## AuAg2 [Immm], (100) surface, 7.1 Å film
GGA-PBEsol results
remark: doubtful
DOS within ~0.2 eV of E_F: 0.404 states/eV per atom

## UNi2As2 [#129], (100) facet, 4.1 Å thick film
PBEsol+SOC results
remark: doubtful
DOS within ~0.2 eV of E_F: 1.647 states/eV per atom
maximum atom-resolved spin moment: 1.110 μ_B
maximum on-site orbital magnetic moment (absolute value): 1.253 μ_B

## Sr2CoPtO6 [I4/m], (100) surface, 10.5 Å film
DFT-LDA results
DOS within ~0.2 eV of E_F: 0.618 states/eV per atom
spin polarization near E_F: -39.87 %
maximum atom-resolved spin moment: 1.913 μ_B

## CoNi3Cu2 [#31], (100) facet, 4.9 Å thick film
HSE03 results
DOS within ~0.2 eV of E_F: 0.301 states/eV per atom
spin polarization near E_F: 3.16 %
maximum atom-resolved spin moment: 2.179 μ_B

## AgCrTe2 [R-3m], (10-10) surface, 3.4 Å film
HSE results
DOS within ~0.2 eV of E_F: 0.269 states/eV per atom
spin polarization near E_F: 74.85 %
maximum atom-resolved spin moment: 3.739 μ_B

## MnIr2Al4, film, in (0001) orientation,, approximately 13 Å thick, indexed in the ordered unit cell, with In on the outermost Al sites
r²SCAN results
DOS within ~0.2 eV of E_F: 0.369 states/eV per atom
spin polarization near E_F: -38.30 %
maximum atom-resolved spin moment: 3.582 μ_B

## Cs2TcBr4I2 [#139]
r²SCAN+SOC results
DOS within ~0.2 eV of E_F: 1.277 states/eV per atom

## Ti6PtGe2 [#189], (10-10) facet, 18.6 Å thick film
HSE results
DOS within ~0.2 eV of E_F: 0.756 states/eV per atom

## Pt2CuZn [#166]
v2-sregTM results
DOS within ~0.2 eV of E_F: 0.475 states/eV per atom
mean Fermi speed: 7.054 10⁵ m/s

## La2Ni [C2/m], (110) surface, 7.0 Å film
HSE results
DOS within ~0.2 eV of E_F: 0.970 states/eV per atom

## LaIrPtSi2 [#129], (100) facet, 6.3 Å thick film
N12-SX results
DOS within ~0.2 eV of E_F: 0.403 states/eV per atom

## Pd3Se [#63]
optB88-vdW results
DOS within ~0.2 eV of E_F: 0.398 states/eV per atom

## YPd2Sn [P63/mmc], (10-10) surface, 11.8 Å film
r²SCAN+SOC results
DOS within ~0.2 eV of E_F: 0.465 states/eV per atom

## InNiGe [#216], (110) facet, 10.4 Å thick film
rVV10 results
DOS within ~0.2 eV of E_F: 0.494 states/eV per atom

## TaNi5 [#12], (100) facet, 15.2 Å thick film
GGA-PBEsol results
DOS within ~0.2 eV of E_F: 0.914 states/eV per atom

## ScV2 [#139], (110) facet, 9.0 Å thick film
r²SCAN results
DOS within ~0.2 eV of E_F: 1.058 states/eV per atom

## V4WRu [P4/mmm]
r²SCAN+SOC results
DOS within ~0.2 eV of E_F: 0.578 states/eV per atom

## BaNiGe2 [#166], (11-20) facet, 14.2 Å thick film
GGA-PBEsol results
remark: doubtful
DOS within ~0.2 eV of E_F: 0.666 states/eV per atom

## Sc4TiAs5, film, in (100) orientation,, roughly 8 Å in thickness, corresponding to a {310} face of the cubic parent
HSE12s results
DOS within ~0.2 eV of E_F: 0.327 states/eV per atom

## MgIrZn [#107], (110) facet, 13.3 Å thick film
r²SCAN+SOC results
DOS within ~0.2 eV of E_F: 0.396 states/eV per atom

## ErTiGe, film, in (001) orientation,, roughly 8 angstroms thick
LDA+U results
DOS within ~0.2 eV of E_F: 2.049 states/eV per atom
spin polarization near E_F: -41.98 %
maximum atom-resolved spin moment: 2.280 μ_B

## Ca5Mg4Y [#123]
GGA-PBEsol results
DOS within ~0.2 eV of E_F: 1.185 states/eV per atom
shear modulus (VRH average): 11.71 GPa
Young's modulus (Voigt–Reuss–Hill average): 30.60 GPa
c11: 33.42 GPa
c12: 21.50 GPa
c13: 24.78 GPa

## InAu2Sb [R-3m], (11-20) surface, 4.2 Å film
GGA-PBEsol results
remark: doubtful
DOS within ~0.2 eV of E_F: 0.374 states/eV per atom

## La2AuGe [Fm-3m], (110) surface, 10.5 Å film
GGA-PBEsol results
DOS within ~0.2 eV of E_F: 0.879 states/eV per atom